RuSi31 (I-43m) was studied in r²SCAN, where its shear modulus G equals 66 GPa and its modulus of elasticity in tension equals 161 GPa.